DFT results

compound & case & functional & remark & result \\
\hline
Ti substituting for Al at the coincidence interface of Al$_3$Sc(111) with N-terminated TiN(111) & interfacial solute density of one atom per 0.87 nm², 1:4 surface cells in coincidence at 0°, TiN side strained by -3.4% and -3.4% & DFT (PBEsol) & not checked against measurements; an idealized interface, with no sites tried inside the TiN & segregation energy from a substitutional site in bulk Al3Sc (negative if bound) (most stable site) -1.81 eV \\
Sc-site Co at the [001] symmetric tilt Σ5 (310) boundary in the L1₂ intermetallic Al$_3$Sc & most compressed Sc substitutional site, solute coverage 1/1.06 nm⁻² & DFT (r2SCAN) & not checked against measurements & segregation energy from a substitutional site in bulk Al3Sc (negative if bound) -0.05 eV \\